compound, system, theory, remark, result
"MoO2Cl2 adsorption complex on fully NH-terminated TiN(111), the NH sitting in the following N layer positions", "molecular adsorption, coverage 1.08 nm⁻²", r2SCAN+rVV10, not checked against measurements; an idealized termination, binding energy to the surface (negative if bound) -1.15 eV
HCl adsorbed on Mo(110) precovered with 10.7 O per nm², 1.12 nm² cell, rev-vdW-DF2, this method missed its lab check on clean surfaces; an adsorbed state may be short-lived; the layer has a lower arrangement that the search missed, ΔE_ads (negative for stable adsorption) -0.50 eV
HfCl4 adsorbed on α-cristobalite SiO2(101) with 4.9 single silanols per nm², "coverage 0.61 per nm², intact", RPA@PBEsol//r2SCAN+rVV10, not checked against measurements, binding energy to the surface (negative if bound) -0.96 eV
"MeCHO adsorbed on Si(100)-(2×1), with one Cl on each dimer atom", "molecular adsorption, coverage 0.85 nm⁻²", RPBE-D3//r2SCAN+rVV10, "not checked against measurements; at best metastable, as a reacted form is lower in r2SCAN+rVV10", binding energy to the surface (negative if bound) -0.19 eV
"HfCl4 at the mono-H-terminated Ge(110) surface, one H per topmost Ge", "molecular adsorption, coverage 0.74 nm⁻²", r2SCAN+rVV10, not checked against measurements, binding energy to the surface (negative if bound) -0.39 eV
"Pt(MeCp)Me3 adsorbed on chlorinated monoclinic HfO2(-111), with 2.3 terminal Cl and 6.9 bridging Cl per nm²", "molecular adsorption, coverage 0.76 nm⁻²", RPBE-D3//r2SCAN+rVV10, not checked against measurements, binding energy to the surface (negative if bound) -0.62 eV
Sn(NMe2)4 adsorbed on bare Rh(111), "molecular adsorption, coverage 1.01 nm⁻²", vdW-DF2, "the same calculation in r2SCAN+rVV10 missed its lab check; partly dissociated, with a bond stretched by over 18%; at best metastable, as a reacted form is lower in r2SCAN+rVV10", binding energy to the surface (negative if bound) -2.79 eV
CO on unpassivated NiAl(110), "molecular adsorption, coverage 1.08 nm⁻²", vdW-DF2, the same calculation in r2SCAN+rVV10 missed its lab check, binding energy to the surface (negative if bound) -0.80 eV
Mo(C6H6)2 adsorbed on the clean Co(0001) surface, "molecular adsorption, coverage 1.19 nm⁻²", rev-vdW-DF2, "the same calculation in r2SCAN+rVV10 missed its lab check; partly dissociated, with a bond stretched by over 18%", binding energy to the surface (negative if bound) -1.55 eV
AlFI2 adsorbed on the Al/Co-terminated CoAl(110) surface, -, RPBE//rev-vdW-DF2, "the same calculation in rev-vdW-DF2 missed its lab check; an adsorbate has partly split; some starts fell apart, so it may be short-lived", "ΔE_ads (negative for stable adsorption) -2.18 eV; formation energy relative to Al(s), HF(g), HI(g) and H2(g) -5.13 eV"
N2H4 adsorbed on the clean Ir(111) surface, "molecular adsorption, coverage 0.98 nm⁻²", vdW-DF2, the same calculation in r2SCAN+rVV10 missed its lab check, binding energy to the surface (negative if bound) -1.01 eV
"CO adsorbed on a-Si2N2O (1.7 NH2 nm⁻², 3.4 OH nm⁻², 3.4 NH nm⁻²)", "molecular adsorption, coverage 0.85 nm⁻²", r2SCAN+rVV10, "not checked against measurements; one small patch, and a learned potential made the glass; the surface is metastable, as it has a lower form; at best metastable, as a reacted form is lower in r2SCAN+rVV10", binding energy to the surface (negative if bound) -0.24 eV
AlCl3 on an isolated monolayer of MoS2, "molecular adsorption, coverage 0.72 nm⁻²", rev-vdW-DF2//r2SCAN+rVV10, "not checked against measurements; counts from the monomer, though the vapour can be largely dimers", binding energy to the surface (negative if bound) -0.71 eV
"Mn(EtCp)2 adsorbed on hydroxylated α-Al2O3(0001), with 15.3 bridging OH per nm²", "molecular adsorption, coverage 0.73 nm⁻²", rev-vdW-DF2//r2SCAN+rVV10, not checked against measurements, binding energy to the surface (negative if bound) -0.88 eV
"adsorption system of H2S on hydroxylated Y2O3(111) (bixbyite), 3.1 bridging OH nm^-2", "molecular adsorption, coverage 0.52 nm⁻²", r2SCAN+rVV10, "not checked against measurements; at best metastable, as a reacted form is lower in r2SCAN+rVV10", binding energy to the surface (negative if bound) -0.66 eV
adsorbed SiH3N(CH3)2 on Si-terminated Mo5Si3(110), -, rev-vdW-DF2, "this method missed its lab check; some starts fell apart, so it may be short-lived", "ΔE_ads (negative for stable adsorption) -1.50 eV; E_form using CH4, NH3, SiH4 and H2 gases as references 0.13 eV"
Si3H8 on Si-terminated tetragonal MoSi2(112) with 12.1 preadsorbed O atoms per nm², supercell area of 1.24 nm², optB88-vdW//rev-vdW-DF2, the same calculation in rev-vdW-DF2 missed its lab check on clean surfaces; the surface itself rearranges; the layer has a lower arrangement that the search missed; may include a further rebuilding of the surface, ΔE_ads (negative for stable adsorption) -0.93 eV
"NEt3 adsorbed on 4H-SiC(0001), with one OH on each top Si atom", "molecular adsorption, coverage 1.02 nm⁻²", r2SCAN+rVV10, not checked against measurements; an idealized termination, binding energy to the surface (negative if bound) -0.62 eV
SiMe3(NMe2) adsorbed on bare anatase TiO2(101), "molecular adsorption, coverage 0.86 nm⁻²", r2SCAN+rVV10, not checked against measurements, binding energy to the surface (negative if bound) -1.25 eV
cyclopentadiene adsorbed on Al/Rh-terminated RhAl(110), -, r2SCAN+rVV10//rev-vdW-DF2, the same calculation in rev-vdW-DF2 missed its lab check, ΔE_ads (negative for stable adsorption) -1.94 eV; formation energy w.r.t. CH4(g) + H2(g) 4.82 eV
"pyridine adsorbed on Si0.5Ge0.5(100)-(2×1), with one Cl on each dimer atom", "coverage 0.82 per nm², intact", rev-vdW-DF2//r2SCAN+rVV10, not checked against measurements; one random arrangement of the alloy; a bond of the surface opens, binding energy to the surface (negative if bound) -0.55 eV
"H2O adsorbed on Ru(0001), with a full layer of H in fcc hollows", "coverage 0.99 per nm², intact", rev-vdW-DF2, not checked against measurements, binding energy to the surface (negative if bound) -0.13 eV
"HF adsorbed on GaN(0001), with H on three in four of the top Ga atoms", "molecular adsorption, coverage 0.95 nm⁻²", ωB97M-V//r2SCAN+rVV10, not checked against measurements; the slab has an unscreened polarization field, binding energy to the surface (negative if bound) -0.77 eV
RuCp2 adsorbed on bare In0.5Ga0.5As(110), "molecular adsorption, coverage 0.69 nm⁻²", RPBE-D3//r2SCAN+rVV10, the same calculation in r2SCAN+rVV10 missed its lab check; the alloy is an ordered stand-in, binding energy to the surface (negative if bound) -0.61 eV
"SiMe2Cl2 adsorbed on bare NiSi(010), in the setting Pnma, whose b is the shortest axis", "molecular adsorption, coverage 0.89 nm⁻²", vdW-DF2, "not checked against measurements; the thin slab distorts; the surface is metastable, as it has a lower form; at best metastable, as a reacted form is lower in r2SCAN+rVV10", binding energy to the surface (negative if bound) -0.40 eV
Al(MeCp)(CH3)2 adsorbed on Al/Sc-terminated Al3Sc(111), -, r2SCAN+rVV10//rev-vdW-DF2, "the same calculation in rev-vdW-DF2 missed its lab check; some starts fell apart, so it may be short-lived", "ΔE_ads (negative for stable adsorption) -1.54 eV; ΔE_f (vs. Al(s), CH4(g), H2(g)) 6.95 eV"
CH3 adsorbed on Al-terminated θ-CuAl2(001) precovered with 8.2 CH3 per nm², supercell area of 1.46 nm², rev-vdW-DF2, "this method missed its lab check on clean surfaces; the surface itself rearranges; the layer rearranges into a higher form than its reference, and a lower one may exist", "ΔE_ads (negative for stable adsorption) -1.28 eV; E_ads − E_ads(clean surface), positive if weaker 0.99 eV"
SiF4 adsorbed on the clean Cu(111) surface, "molecular adsorption, coverage 1.14 nm⁻²", r2SCAN+rVV10, this method missed its lab check, binding energy to the surface (negative if bound) -0.29 eV
SiMe3(NHSiMe3) adsorbed on bare MgO(100), "coverage 0.71 per nm², intact", HSE06-D3//r2SCAN+rVV10, not checked against measurements, binding energy to the surface (negative if bound) -1.10 eV
"NH3 adsorbed on bare tetragonal SrTiO3(001), TiO2-ended", "coverage 0.83 per nm², intact", HSE06-D3//r2SCAN+rVV10, the real surface's reconstruction is left out, binding energy to the surface (negative if bound) -1.25 eV
"CH2NH(ads) on Si-terminated WSi2(112), tetragonal phase", -, RPBE//rev-vdW-DF2, the same calculation in rev-vdW-DF2 missed its lab check, "ΔE_ads (negative for stable adsorption) -1.20 eV; formation energy E_f with respect to gaseous CH4, NH3 and H2 1.26 eV"
"BMe3 adsorbed on bare cubic TaN(100), distorted", "molecular adsorption, coverage 0.65 nm⁻²", r2SCAN+rVV10, "this method missed its lab check; the thin slab distorts; the surface is metastable, as it has a lower form", binding energy to the surface (negative if bound) -1.45 eV